Calculated properties

K₂O₇SrTa₂ (I4/mmm), at 6 GPa
functional: AK13
mean electronic relative permittivity: 3.738
long-wavelength refractive index (mean over directions): 1.933
birefringence (extraordinary less ordinary index): -0.108

AlPS₂SeTe (P1), 1 + 1 superlattice
functional: DFT (PBEsol)
mean electronic relative permittivity: 7.561
long-wavelength refractive index (mean over directions): 2.750

Br₂ILi (P6₃/mmc), -1% uniaxial strain along [1-100]
functional: DFT (PBEsol)
remark: doubtful
mean electronic relative permittivity: 5.152
long-wavelength refractive index (mean over directions): 2.270

Ca2Cd2AsS2Cl (Imm2)
functional: DFT (r2SCAN)
remark: doubtful
mean electronic relative permittivity: 6.749
long-wavelength refractive index (mean over directions): 2.598

KLi2Sb (R-3m)
functional: DFT (PBEsol)
remark: doubtful
mean electronic relative permittivity: 6.986
long-wavelength refractive index (mean over directions): 2.643

Cl₃Cs₂FH₂ (Fmm2), +2.4% uniaxial strain along [100], other dimensions held
functional: DFT (r2SCAN)
mean electronic relative permittivity: 2.265
long-wavelength refractive index (mean over directions): 1.505

RbScTe₂ (R-3m)
functional: DFT (r2SCAN)
mean electronic relative permittivity: 6.883
long-wavelength refractive index (mean over directions): 2.624

Na2La4Ta2S11O (P1), at 6 GPa
functional: r²SCAN+D3(BJ)
mean electronic relative permittivity: 7.529
long-wavelength refractive index (mean over directions): 2.744

ordered Mg₀.₄Zn₀.₄Cd₀.₂O (Cm)
functional: DFT (PBEsol)
remark: doubtful
mean electronic relative permittivity: 4.485
long-wavelength refractive index (mean over directions): 2.118

ordered Mg₀.₇₅Zn₀.₂₅S₀.₂₅Te₀.₇₅ (Pmm2)
functional: DFT (PBEsol)
mean electronic relative permittivity: 6.057
long-wavelength refractive index (mean over directions): 2.461

O₂S₂SnSr₂ (C2/m)
functional: DFT (r2SCAN)
mean electronic relative permittivity: 4.688
long-wavelength refractive index (mean over directions): 2.165

Ca5B3O9F (Cm), at 6 GPa
functional: DFT (r2SCAN)
mean electronic relative permittivity: 2.837
long-wavelength refractive index (mean over directions): 1.684

BaBiBrCa (R-3m)
functional: r²SCAN+D4
mean electronic relative permittivity: 5.561
long-wavelength refractive index (mean over directions): 2.358
birefringence (extraordinary less ordinary index): -0.153

BrS₃Sb₂ScSe (Cm)
functional: r²SCAN+D3(BJ)-ATM
mean electronic relative permittivity: 8.415
long-wavelength refractive index (mean over directions): 2.901

MgSe₃Sr₂ (Immm)
functional: DFT (PBEsol)
mean electronic relative permittivity: 5.942
long-wavelength refractive index (mean over directions): 2.438

PbB2Se4 (I422)
functional: DFT (r2SCAN)
mean electronic relative permittivity: 8.529
long-wavelength refractive index (mean over directions): 2.920
birefringence (extraordinary less ordinary index): -0.074